DFT results

Calculations on MnUI6 (P-31m) with r²SCAN+U+rVV10 yield an energy offset ΔE to the next same-spin valence band of 0.07 eV.